First-principles data

PdNi₄ (C2/m, #12); PET-OMat-S (machine-learned potential); ΔEf 0.03 eV atom⁻¹
W₂B₂C (Imm2, #44); revTPSS (remark: doubtful: it includes the strain energy of another functional's geometry); ΔEf 0.21 eV atom⁻¹
CdAl₄As₂P₂S (Pm, #6); PBEsol+D3(BJ) (remark: doubtful: it includes the strain energy of another functional's geometry); ΔEf -0.48 eV atom⁻¹
LaY₄P₅ (Immm, #71); LDA (remark: doubtful: it includes the strain energy of another functional's geometry); ΔEf -1.64 eV atom⁻¹
NbMo₃WAl (Cm, #8); HSE06; ΔEf -0.08 eV atom⁻¹
Ga₂S₃ (Cmc2₁, #36), nanosheet, 1-layer slab; mBEEF (remark: doubtful: it includes the strain energy of another functional's geometry); ΔEf -0.65 eV atom⁻¹
Ti₃Ir₂Ge₃ (P6̄2m, #189); PBEsol; ΔEf -0.68 eV atom⁻¹
BeTl₂GeTe₄ (I4̄2m, #121); PBEsol; ΔEf -0.19 eV atom⁻¹